Calculated properties

crystal & space group & case & functional & remark & result \\
\hline
defect complex of an oxygen vacancy and an added hydrogen atom near the a-HfO₂/a-In₃GaZn₂O₈ heterointerface & - & at a depth of 2.0 Å in amorphous HfO₂ from interface 1 & HSE06 & one site in one model & net spin magnetic moment in charge state +1 0.00 μB; H–Zn bond length, the shortest bond of the H atom, in charge state +1 1.738 Å; atomic charge of H in the intrinsic atomic orbital basis, charge state +1 -0.42 e \\
diamond cubic elemental silicon & Fd3̄m, no. 227 & substitutional palladium & DD-RSH-CAM & unreliable, as a larger cell changes the relaxation energy greatly & average phonon energy for hole capture in charge state -1 37 meV \\
bare Cu(111) & - & reaction [C2H3O2]* + Ru(dmbd)(CO)3 → [C2H3O2]Ru(dmbd)(CO)2* + CO (Ru(dmbd)(CO)3 = tricarbonyl(2,3-dimethylbutadiene)ruthenium) at a full inhibitor layer of acetic acid (bound by AcOH → C2H3O2* + ½ H2; 6.7 per nm²), less one molecule per cell,, 1.48 nm² cell, gas at 10 Pa & transition-state theory on rev-vdW-DF2//r2SCAN+rVV10 & not checked against measurements; an unconfirmed saddle; with estimated vibrations & lg(r_net / s⁻¹) per site, competing pathways excluded, T = 150 °C -22.9; lg(r_net / s⁻¹) per site, competing pathways excluded, T = 250 °C -19.2; lg(r_net / s⁻¹) per site, competing pathways excluded, T = 350 °C -16.7 \\
a-SiCN:H with 21 at.% H (modeled as Si₄₆N₃₂C₂₆H₂₈) & - & reaction Si-C + HF → Si-F + H-C of one molecule with one Si-C bond, at one typical 1.88 Å bond of the attacked SiC4 unit, leaving-group C attached to 1 H and 3 Si, its other bonds at 92°, 113° and 137° to this one & PBE0-D3(BJ) on r2SCAN+rVV10 geometries & the same calculation in r2SCAN+rVV10 missed its lab check on reaction energies; the glass is a bond-switching model; this glass's gap and easiest reactions may be those of defects & ΔE_rxn (vs. free molecule + empty glass, negative = favourable) 0.29 eV \\